1. RbK2RuO4 in I-4: r²SCAN mean spins with what they induce (Ru) 1 μB